Simulation summary

- FePd (space group Fddd): HSE06 (remark: doubtful: this method may have relaxed the cell to another structure than the given one) cell volume per atom 14.5 Å3/atom
- AlBN2 (space group Pmn21): vdW-DF2 cell volume per atom 8.6 Å3/atom
- AgYTe$_2$ (space group No. 19): r²SCAN hole effective mass m$_h$* harmonically averaged over directions 0.430 mₑ
- In$_2$MgSiO$_6$ (space group No. 146): MACE-MPA-0+D3(BJ) (machine-learned potential) single-crystal elastic constant C44 86.14 GPa, polycrystalline Poisson's ratio ν (Hill average) 0.261, speed of sound (longitudinal, polycrystalline) 6.837 km s⁻¹, S-wave velocity of the polycrystalline material 3.889 km s⁻¹, Debye temperature derived from elastic moduli 587.2 K
- Ru$_7$Ag (space group No. 123): HSE06 softest optical mode frequency at q = 0 (negative if unstable) 71.86 cm-1
- AgCuSO$_4$ (space group No. 82): PBEsol theoretical band gap 0.15 eV
- TaTiB$_2$ (space group No. 38): HSE06 bulk elastic modulus 268 GPa
- Zn$_2$Rh$_4$HfMg (space group No. 123): r²SCAN electronic DOS in a window of about ±0.2 eV centered on the Fermi energy 0.340 states/eV per atom
- ordered Sr$_{0.5}$Ca$_{0.5}$Se$_3$ (space group No. 81): TASK electron band mass 0.68 mₑ
- GaAlNP (space group P3m1): SCAN+rVV10 formation energy from the elements -0.50 eV per atom
- CuLiFrPo$_2$ (space group No. 119): r²SCAN a-axis lattice constant 4.401 Å, lattice constant c 17.00 Å, ρ 7.176 g/cm³, nearest-neighbor distance averaged over all atoms 3.014 Å, average nearest-neighbor distance around Cu (CN = 4) 2.754 Å
- TlAgS (space group No. 62): PBEsol cell volume per atom 23.0 Å3/atom